DFT results

When boron at the carbon position (site 2 of 3) in SnC (No. 186) (1 in 24) is calculated with r²SCAN+D3(BJ) (remark: doubtful: it includes the strain energy of another functional's geometry), the substitution energy is 0.4 eV.
When I substituting for Te (next to 3 Be and 1 Cd) in BeCd2Te3 (P3m1) (1 in 12) is calculated with PW91 (remark: doubtful: the moment doesn't fit the electron count, so bands are partly filled on this k-mesh), the net spin moment of the cell is 0.778 μB and the largest spin moment on one atom is 0.201 μB.
We ran vdW-DF2 on a freestanding sheet of FeAlP₂S₆ and found that its net magnetic moment is 0.3 μB/atom.
When a Hg₃CdZn₂Te₆(010) slab (No. 8) (6.7 Å film) is calculated with DFT-r2SCAN, the electron affinity is 3.7 eV.
We ran PET-OMAD-S (machine-learned potential) on NbLi₃Te₄ (No. 215) and found that its volume is 34 Å³/atom.
We ran DFT-PBE on bismuth at the germanium position in GeSi₅ (No. 164) (1 in 6) and found that its lattice constant a is 3.920 Å, its lattice constant c is 19.25 Å, its mean distance from the doped site to its 4 nearest neighbours is 2.660 Å and its change in volume per atom is 1.584 %.
We ran PET-OMAD-S (machine-learned potential) on Sn₂Ge₃SeTe₄ (No. 8) and found that its bulk modulus is 37 GPa.
When a sheet of GeTiO3 (R-3) (1 layer) is calculated with DFT (LDA), the mean electron effective mass is 2.41 m_e.
When a Cd₂PI(112̄0) slab (No. 156) (6.5 Å film) is calculated with revTPSS, the ionization energy is 5.4 eV.
We ran DFT-r2SCAN on a Tl₃AsSe₂S(010) slab (No. 8) (9.6 Å film) and found that its theoretical band gap is 1.6 eV.
When GaInAl₃P₃As₂ (No. 6) is calculated with DFT (LDA), the hole mass (harmonic mean over directions) is 0.287 m_e.
We ran MACE-MPA-0+D3(BJ) (machine-learned potential) on Ga₄In₄SSe₇ (No. 156) and found that its bulk modulus is 33 GPa.